Simulation summary

Task: estimate the HSE06 on r²SCAN geometries result for an O atom (bonded to 2 In and 1 Ga; 2.61 Å from the defect) at interstitial H (charge -1; as a hydroxyl; nearest metals In at 2.5 Å, Ga at 2.5 Å, Ga at 2.6 Å, Zn at 2.6 Å and In at 3.1 Å) in low-density amorphous structure of InGaZnO4 at 5.53 grams per cubic centimetre (remark: such values missed their lab check; a learned potential made the glass; metals trap two of the electrons, and in HSE06 such forms are almost never as stable as charge +1; includes a lasting rearrangement of the glass).
Answer: ¹⁷O QCC (C_Q) 5.44 MHz

Task: estimate the DFT (r2SCAN) result for an O atom (bonded to 3 In and 1 Zn; 3.08 Å from the defect) at an O vacancy (charge 0; the missing O was bonded to 4 In; nearest metals In at 1.6 Å, In at 2.0 Å, In at 2.2 Å, In at 2.6 Å and Ga at 3.7 Å) in amorphous 4:1:1 indium-gallium-zinc oxide (remark: such values missed their lab check; a learned potential made the glass; it may ionize in a larger cell).
Answer: ¹⁷O QCC (C_Q) 2.99 MHz and electric-field-gradient (EFG) asymmetry η 0.23

Task: estimate the HSE06 on r²SCAN geometries result for an O atom (neighbours Ga at 1.82 Å (which has 4 O), Ga at 1.83 Å (4 O), Zn at 2.17 Å (5 O); 2.45 Å from the defect) at interstitial H (charge -1; as H on metal; nearest metals Ga at 1.6 Å, Zn at 1.9 Å, Zn at 2.6 Å, Ga at 2.7 Å and Ga at 3.1 Å) in amorphous 1:3:6 indium-gallium-zinc oxide (remark: such values missed their lab check; a learned potential made the glass; usually not the lowest form at this charge).
Answer: ¹⁷O QCC (C_Q) 5.59 MHz and electric-field-gradient (EFG) asymmetry η 0.86

Task: estimate the HSE06 on r²SCAN geometries result for an O atom (bonded to 3 In; to 4 In without the defect; 2.78 Å from the defect) at an O vacancy holding two H (charge +2; as one H on metal and a hydroxyl; the missing O was bonded to 4 In; nearest metals In at 1.9 Å, In at 2.2 Å, In at 2.3 Å, In at 2.5 Å and In at 3.7 Å) in amorphous In2O3 (remark: such values missed their lab check; a learned potential made the glass; the sign means little, as η is near 1).
Answer: ¹⁷O QCC (C_Q) -3.98 MHz